Calculated properties

Hg36O35(O3) [C2] was studied in HSE06, where its magnetic moment equals 0.00 μ_B/atom. Within r²SCAN, RuCoFe₂ [F4̄3m, #216] is found to have a magnetic moment of 2.28 μ_B/atom.